Simulation summary

At the r²SCAN level, the Y$_3$Cu$_2$(1 1 0) surface in Cmmm, No. 65 (Y termination above Cu) shows a half the trace of the surface stress tensor (tensile positive) of 0.4 N/m.
At the r²SCAN level, the ordered Mg$_{0.5}$Cd$_{0.5}$S(1 1 4) surface in P-4m2, No. 115 (MgCdS$_2$ termination above MgCdS$_2$) shows a half the trace of the surface stress tensor (tensile positive) of 0.0 N/m.
According to r2SCAN+rVV10, the CdAlAsSe(11-20) surface in R3m, No. 160 (CdAlAsSe termination above CdAlAsSe) has a half the trace of the surface stress tensor (tensile positive) of 0.6 N/m.
At the r²SCAN level, the (100) surface of Heusler ScPd2Sn in Fm-3m (ending in half a plane of Pd over ScSn) shows a half the trace of the surface stress tensor (tensile positive) of 1.6 N/m.
According to r²SCAN, the D022 NbPd$_3$(1 1 2) surface (NbPd$_3$ termination above NbPd$_3$) has a half the trace of the surface stress tensor (tensile positive) of 2.3 N/m.
At the r²SCAN level, the Ta$_{10}$W(4 0 -3) surface in C2/m, No. 12 (Ta$_{10}$W termination above Ta$_{10}$W) shows a half the trace of the surface stress tensor (tensile positive) of 2.9 N/m.
At the r²SCAN level, the MgIrAsO$_6$(10-12) surface in P-31c, No. 163 (2 O termination above O) shows a half the trace of the surface stress tensor (tensile positive) of 0.7 N/m.
At the r²SCAN level, the BaLa$_4$Cu$_4$FeO$_{13}$(1 0 0) surface in P4/m, No. 83 (half a layer of Ba termination above CuO) shows a half the trace of the surface stress tensor (tensile positive) of 2.1 N/m.